DFT results

formula  space group  system  theory  remark  WF [eV]
Sr$_5$Ca  Pmmn, #59  (010) slab, film thickness 18.7 Å  r2SCAN meta-GGA  -  2.52
half-Heusler ScNiBi  -  (110) slab, film thickness 10.9 Å  r²SCAN+SOC  -  3.76
V$_2$IrTe$_6$  C2/m, #12  (110) slab, film thickness 7.7 Å  DFT-LDA  doubtful  5.03
LaYAg$_2$  Fm$\bar{3}$m, #225  (110) slab, film thickness 5.2 Å  DFT-LDA  -  3.19
ThP$_2$S$_6$  P4$_2$/m, #84  (100) slab, film thickness 13.9 Å  r2SCAN meta-GGA  -  5.62
TiTaNbMo6  Fmm2  (110) surface, 8.6 Å film  HSE12s  -  4.07
VCoNi$_2$Si$_5$  Imm2, #44  (100) slab, film thickness 5.7 Å  r2SCAN meta-GGA  -  4.84
MgPt$_2$Al  I4/mmm, #139  (100) slab, film thickness 8.2 Å  DFT (PBEsol)  -  4.52
Sn$_2$Se$_3$ (tin sesquiselenide)  R$\bar{3}$m, #166  atomically thin sheet, 3-layer  DFT-LDA  -  5.27
ScZrRuFe  F-43m  (110) surface, 6.7 Å film  HSE03  -  4.24
ordered Ba$_{0.75}$Sr$_{0.25}$  P$\bar{6}$m2, #187  (11$\bar{2}$0) slab, film thickness 8.6 Å  DFT (PBEsol)  -  2.43
TiTaNi$_2$Si$_2$  Amm2, #38  (010) slab, film thickness 3.9 Å  r2SCAN meta-GGA  -  4.53